With PET-MAD scaled to r2SCAN, in a cluster expansion on structures that the potential relaxed and DFT didn't, we obtain for Ti3Nb2C3N2 [No. 166] (pair: C N) an antisite defect fraction xAS(1000 K) from a DFT-scaled MLFF cluster expansion of 18.9 % and a DFT-scaled ordering energy (ML potential cluster expansion) of 46 meV per atom. With PET-MAD, in a cluster expansion on structures that the potential relaxed and DFT didn't, we obtain for Sc3P2S [No. 71] (pair: P S) (remark: not scaled to DFT) an antisite defect fraction xAS(1000 K) from a DFT-scaled MLFF cluster expansion of 66.7 % and a DFT-scaled ordering energy (ML potential cluster expansion) of 5 meV per atom.